Task: estimate the HSE result for a substitutional mercury impurity at the copper site (HgCu) in Cu2B2S3Se in #5 (site fraction 1/8) (remark: doubtful: it includes the strain energy of another functional's geometry).
Answer: substitution energy 3.22 eV

Task: estimate the OFR2 result for a neutral vacant lead site (VPb) (site 4 of 4) in ordered PbS0.125Se0.875 in #47 (32-site supercell) (remark: doubtful: the moment doesn't fit the electron count, so bands are partly filled on this k-mesh).
Answer: theoretical widest gap near the Fermi level 0.637 eV and theoretical gap between filled and empty levels 0.000 eV

Task: estimate the LDA+U result for the (001) surface plane of perovskite InCrO3 (slab thickness = 5.2 Å) (remark: not the ground state).
Answer: ionization energy 5.62 eV

Task: estimate the HSE result for Rb2CuAgZn2S4 in #12.
Answer: density 4.004 g/cm³, mean distance to the nearest neighbour 2.522 Å, lattice constant a 13.58 Å, lattice constant b 6.000 Å, lattice constant c 6.124 Å and β of the conventional cell 91.20 °

Q: What does rev-vdW-DF2 give for Si substituting for S in 2H-TaS2 in P63/mmc (1 in 16)?
A: The density of states within about 0.4 eV of the Fermi level is 0.643 states/eV per atom.

Task: estimate the r2SCAN+SOC result for a neutral Hf vacancy (site 2 of 2) in Hf2Nb2TiC5 in R3m (40-atom cell).
Answer: density of states within about 0.4 eV of the Fermi level 0.225 states/eV per atom

Q: What does optB88-vdW give for a substitutional tin impurity at the thallium site (SnTl) (site 1 of 2) in FrTlCl3 (francium thallium chloride) in #225 (site fraction 1/8) (remark: doubtful: it includes the strain energy of another functional's geometry)?
A: The substitution energy is -1.06 eV.

Q: What does mTASK give for a neutral P vacancy (site 1 of 2) in RbNaMg2P2 in P4mm (24-atom cell) (remark: doubtful)?
A: The net spin moment of the cell is 1.001 μB.

Task: estimate the r²SCAN result for a neutral vacant nitrogen site (VN) (site 2 of 3) in Ti5NbC3N3 in #156 (48-site supercell).
Answer: density of states within about 0.4 eV of the Fermi level 0.323 states/eV per atom

Task: estimate the GGA-PBEsol result for a substitutional zirconium impurity at the palladium site (ZrPd) in Cu3Au-type PdCu3 (site fraction 1/8).
Answer: density of states within about 0.4 eV of the Fermi level 0.401 states/eV per atom

Task: estimate the HSE result for the (100) surface of Ta3Mo in Pmma (4.6 Å film).
Answer: theoretical band gap 0.00 eV

Q: What does OFR2 give for a substitutional silicon impurity at the germanium site (SiGe) in Co2AlGe (cobalt aluminum germanide) in #123 (site fraction 1/8) (remark: doubtful: it includes the strain energy of another functional's geometry)?
A: The substitution energy is -0.85 eV.